Calculated properties

r2SCAN meta-GGA predicts that an O atom (of a hydroxyl; neighbours Zn at 2.05 Å (which has 4 O), In at 2.16 Å (6 O), In at 2.57 Å (6 O); H at 0.968 Å; 0.97 Å from the defect) at interstitial H (charge +1; as a hydroxyl; nearest metals Zn at 2.4 Å, In at 2.6 Å, In at 2.7 Å, Ga at 2.9 Å and In at 3.4 Å) in amorphous InGaZnO4 of low density (5.53 g/cm³) (remark: such values missed their lab check; a learned potential made the glass; includes a lasting rearrangement of the glass) has a quadrupole coupling C_Q of ¹⁷O of -6.07 MHz and a field-gradient asymmetry η of 0.17.